Simulation summary

compound; space group; system; functional; remark; result
Co₃Fe₂Ga₆Ru; C2/m, #12; -; SevenNet-l3i5 (machine-learned potential); -; ΔEf -0.23 eV per atom
B31 NiSi; -; ε_biax = +3% in the (001) plane; optB86b-vdW; -; "DOS within ~0.2 eV of EF 0.248 states/eV per atom; ΔE vs. the undeformed cell 17.49 meV atom⁻¹; mean biaxial stress (tension positive) 7.502 GPa"
WAlO4; C2/m; +4.5% shear strain between [100] and [010]; AM05; -; computed bandgap energy 1.07 eV
Cl₆Li₂Zr; R-3, #148; -; r2SCAN+D3(BJ); without LO-TO splitting; maximum zone-center phonon frequency (no LO-TO splitting) 352 cm-1